Computed values

the reaction cyclo[C(C(CH3)2)CHCHC(CH2)CHCH]* → cyclo[C(C(CH2)(CH3))CHCHC(CH2)CHCH]* + H* on Ru(0001) | harmonic transition-state theory on optB88-vdW//rev-vdW-DF2 (remark: the same calculation in rev-vdW-DF2 missed its lab check on barriers) | log10(kf/s⁻¹) at 200 °C 8.1 | log10(kf/s⁻¹) at 300 °C 9.0 | log10(kf/s⁻¹) at 400 °C 9.7 | log₁₀(k_−1/s⁻¹), reverse step, per site with θ = 1 for each reacting adsorbate, T = 300 °C 5.0 | log10 of the reaction probability per gas-surface collision at 300 °C 0.0